## Ge(110), with one H on each top Ge atom, after adsorbing 4.4 H per nm², removal of one surface atom as GeH2(g), 1.36 nm² cell
rev-vdW-DF2//r2SCAN+rVV10 results
remark: not checked against measurements; a rebuilt layer, which a real surface needn't reach; an upper bound
minimum removal energy over the sites sampled, any ligands coming from the surface: 2.01 eV

## hydroxyl-covered β-Ga2O3(010) (terminal OH: 5.8/nm², bridging OH: 5.8/nm²) after an uptake of 5.8 HF/nm², removal of one surface atom as GaF3(g), 1.37 nm² surface cell
HSE06//r2SCAN+rVV10 results
remark: not checked against measurements; an upper bound; the starting surface has a lower form
minimum removal energy over the sites sampled, any ligands coming from the surface: 3.91 eV

## surface obtained from bare rutile GeO2(110) by removing 3.7 O per nm² and incorporating 2 Cl for every O lost, removal of one surface atom as GeCl4(g), 1.07 nm² surface cell
rev-vdW-DF2//r2SCAN+rVV10 results
remark: not checked against measurements; an upper bound; sensitive to the slab's thickness
minimum removal energy over the sites sampled, any ligands coming from the surface: 1.07 eV

## initially bare ZrN(100), after adsorbing 28.6 H per nm², removal of one surface atom as NH3(g), 0.84 nm² cell
r2SCAN+rVV10 results
remark: not checked against measurements; a rebuilt layer, which a real surface needn't reach; an upper bound
minimum removal energy over the sites sampled, any ligands coming from the surface: 2.28 eV

## 4H-SiC(000-1) with one H on each top C atom, after adsorbing 6.1 H per nm², removal of one surface atom as CH4(g), 0.98 nm² surface cell
rev-vdW-DF2//r2SCAN+rVV10 results
remark: not checked against measurements; a rebuilt layer, which a real surface needn't reach; an upper bound; on the hexagonally stacked one of this polytype's two terraces
minimum removal energy over the sites sampled, any ligands coming from the surface: 3.34 eV

## pristine rutile SnO2(110) after adsorption of 7.0 HF/nm², removal of one surface atom as SnF4(g), 1.29 nm² surface cell
rev-vdW-DF2//r2SCAN+rVV10 results
remark: not checked against measurements; an upper bound; sensitive to the slab's thickness
minimum removal energy over the sites sampled, any ligands coming from the surface: 4.18 eV

## O-adsorbed Ta(110) (θ = 9.8 O/nm², initially adsorbate-free surface), removal of one surface atom as Ta(g), 0.92 nm² surface cell
r2SCAN+rVV10 results
remark: not checked against measurements; an upper bound
minimum removal energy over the sites sampled, any ligands coming from the surface: 8.26 eV

## initially bare cubic TaN(100), after replacing 2.6 N per nm² by 2 O each, removal of one surface atom as TaO2(g), 0.77 nm² cell
rev-vdW-DF2//r2SCAN+rVV10 results
remark: not checked against measurements; a rebuilt layer, which a real surface needn't reach; an upper bound; r2SCAN+rVV10's magnetism here may be an artefact; the starting surface has a lower form
minimum removal energy over the sites sampled, any ligands coming from the surface: 8.75 eV